Au2LaSi2 (No. 139), (101) surface, terminated by Au over Si and, on the other side, terminated by La over Au | r²SCAN | avg. surface energy γ_s 1.20 J/m^2 | mean direction-averaged surface stress (tensile positive) 1.7 N/m
langasite-type TaGa3Sr3Si2O14, (10-11) surface, terminated by O over SrO and, on the other side, terminated by O over Ga | r²SCAN | avg. surface energy γ_s 1.57 J/m^2 | mean direction-averaged surface stress (tensile positive) 0.0 N/m
MgCd3S4 (P-43m), (210) surface, ending in half a plane of Cd over half a plane of S, Mg (out of MgCd) and 2 S and, on the other side, ending in Cd (out of MgCd) over half a plane of S, half a plane of Cd and 2 S | r²SCAN+rVV10 | avg. surface energy γ_s 0.75 J/m^2 | mean direction-averaged surface stress (tensile positive) 0.0 N/m
In4Ba (No. 139), (001) surface, terminated by Ba over In and, on the other side, terminated by In over 2 In | r²SCAN | avg. surface energy γ_s 0.73 J/m^2 | mean direction-averaged surface stress (tensile positive) 0.2 N/m
CdHgS2 (No. 31), (010) surface, terminated by half a layer of HgS over HgS and, on the other side, terminated by half a layer of HgS over CdS | r²SCAN+rVV10 | avg. surface energy γ_s 0.51 J/m^2 | mean direction-averaged surface stress (tensile positive) 0.1 N/m
Cr2Na2O7 (No. 2), (001) surface, terminated by Na over Na and 3 O and, on the other side, terminated by Na over NaO | r²SCAN | avg. surface energy γ_s 0.30 J/m^2 | mean direction-averaged surface stress (tensile positive) 0.1 N/m
Al5Ba5Si (No. 187), (10-11) surface, terminated by Ba (out of BaAl) over half a layer of Ba and Al3Si and, on the other side, terminated by half a layer of Ba over Al (out of BaAl) and Al | r²SCAN | avg. surface energy γ_s 0.64 J/m^2 | mean direction-averaged surface stress (tensile positive) 0.8 N/m
PdTe (No. 160), (10-10) surface, terminated by Pd over 2 Te (out of 3 Te) and 2 Pd and, on the other side, terminated by Te (out of 3 Te) over 2 Pd | r²SCAN | avg. surface energy γ_s 0.51 J/m^2 | mean direction-averaged surface stress (tensile positive) 0.9 N/m
V3Ga2MgO8 (No. 12), (110) surface, terminated by V over Ga and, on the other side, terminated by Ga over 4 O | r²SCAN | avg. surface energy γ_s 1.77 J/m^2 | mean direction-averaged surface stress (tensile positive) 0.3 N/m
SnAlZn2Rh4 (No. 123), (101) surface, terminated by 2 Zn over 2 Rh and, on the other side, terminated by 2 Rh over AlSn | r²SCAN | avg. surface energy γ_s 2.12 J/m^2 | mean direction-averaged surface stress (tensile positive) 1.8 N/m
PtBaAsO6 (No. 149), (10-10) surface, terminated by half a layer of BaO2 over Pt and, on the other side, terminated by half a layer of BaO2 over As | r²SCAN | avg. surface energy γ_s 1.01 J/m^2 | mean direction-averaged surface stress (tensile positive) -0.1 N/m
LaAlGe (I41md), (001) surface, ending in Al over La and, on the other side, ending in Ge over La | r²SCAN | avg. surface energy γ_s 1.37 J/m^2 | mean direction-averaged surface stress (tensile positive) 1.9 N/m
Sc3FeC4 (Immm), (101) surface, ending in Sc over Sc and 2 C and, on the other side, ending in Sc over 2 C | r²SCAN | avg. surface energy γ_s 2.21 J/m^2 | mean direction-averaged surface stress (tensile positive) 1.2 N/m
Fe3MgSr4O12 (No. 229), (211) surface, terminated by half a layer of O over O and, on the other side, terminated by half a layer of O over Sr2MgFeO2 | r²SCAN | avg. surface energy γ_s 1.15 J/m^2 | mean direction-averaged surface stress (tensile positive) -0.4 N/m
CdBaSb2 (No. 139), (105) surface, terminated by Sb over Cd and, on the other side, terminated by Cd over Sb | r²SCAN+rVV10 | avg. surface energy γ_s 0.57 J/m^2 | mean direction-averaged surface stress (tensile positive) 0.3 N/m
LaIr2SnP (P4/nmm), (001) surface, ending in La over Ir and, on the other side, ending in Sn over 2 Ir | r²SCAN | avg. surface energy γ_s 1.37 J/m^2 | mean direction-averaged surface stress (tensile positive) 0.8 N/m
Ba8IrPt2Au (Cmmm), (110) surface, ending in half a plane of Ba over Ba and 2 Pt and, on the other side, ending in half a plane of Ba over 2 Ba | r²SCAN | avg. surface energy γ_s 0.56 J/m^2 | mean direction-averaged surface stress (tensile positive) 0.3 N/m
SnAl3Ga2Ba5 (No. 187), (0001) surface, terminated by half a layer of Ba over BaGa and, on the other side, terminated by half a layer of Ba over BaSn | r²SCAN | avg. surface energy γ_s 0.52 J/m^2 | mean direction-averaged surface stress (tensile positive) 0.7 N/m
Ni20Y6P13 (No. 174), (11-20) surface, terminated by YP over Ni and Ni and, on the other side, terminated by Ni3P over Ni | r²SCAN | avg. surface energy γ_s 1.74 J/m^2 | mean direction-averaged surface stress (tensile positive) 0.7 N/m
V4Ba12O19 (No. 12), (110) surface, terminated by Ba4O over 2 O and, on the other side, terminated by O over 2 O | r²SCAN | avg. surface energy γ_s 0.65 J/m^2 | mean direction-averaged surface stress (tensile positive) 0.4 N/m
Nb2Mg3O8 (No. 12), (20-1) surface, terminated by Mg2O2 over O and, on the other side, terminated by O over Nb | r²SCAN | avg. surface energy γ_s 1.15 J/m^2 | offset of occupied surface levels above the VB edge 0.75 eV | bulk CBM minus lowest unoccupied surface-state energy 0.32 eV | mean direction-averaged surface stress (tensile positive) 1.3 N/m
TiHf3Si4 (No. 6), (100) surface, terminated by TiSi over Si and, on the other side, terminated by HfSi over HfSi and Hf | r²SCAN | avg. surface energy γ_s 1.94 J/m^2 | mean direction-averaged surface stress (tensile positive) 1.0 N/m
PtNi3Si4 (No. 6), (011) surface, terminated by 2 Si over 2 Ni and, on the other side, terminated by Si over Si and NiPt | r²SCAN | avg. surface energy γ_s 1.58 J/m^2 | mean direction-averaged surface stress (tensile positive) 0.4 N/m
Ni5Pr2B4 (No. 12), (001) surface, terminated by Ni over Pr and, on the other side, terminated by Pr over B | r²SCAN | avg. surface energy γ_s 1.45 J/m^2 | mean direction-averaged surface stress (tensile positive) 1.8 N/m